DFT results

Task: estimate the PBEsol on HSE06 geometries result for an Y dopant on a Hf site next to a Zr dopant on a Hf site in m-HfO₂ (charge state +1, total spin 1, approximate point group C1).
Answer: net spin on all the Hf atoms -0.05 electrons, net spin on all the O atoms 2.06 electrons, net spin on all the Y atoms 0.00 electrons and net spin on all the Zr atoms 0.00 electrons